Computed values

## niobium pentafluoride in Pmc2$_1$
r2SCAN+rVV10 results
phonon free energy at 50 K: 56 meV/atom
phonon free energy at 100 K: 52 meV/atom
phonon free energy at 200 K: 35 meV/atom
phonon free energy at 298 K: 10 meV/atom
phonon free energy at 600 K: -103 meV/atom
phonon free energy at 1000 K: -310 meV/atom

## InB$_4$O$_7$ in Pmn2$_1$
DFT (r2SCAN) results
phonon free energy at 50 K: 118 meV/atom
phonon free energy at 100 K: 117 meV/atom
phonon free energy at 200 K: 113 meV/atom
phonon free energy at 298 K: 104 meV/atom
phonon free energy at 600 K: 52 meV/atom
phonon free energy at 1000 K: -65 meV/atom